Calculated properties

With r2SCAN meta-GGA, we obtain for the orthorhombic Rh₃TiZr₂ (001) surface [Immm, no. 71] (14.6 Å film) a work function of 3.9 eV.